Calculated properties

compound & space group & method & DOS at the Fermi level (SOC included) [per eV per atom] & SOC-corrected cohesive energy [eV/atom] \\
\hline
Al9 Ir3 Y2 & Cmcm & r2SCAN & 0.31 & 5.20 \\
Al4 Hf3 Pt2 & C2/m & r2SCAN & 0.50 & 5.58 \\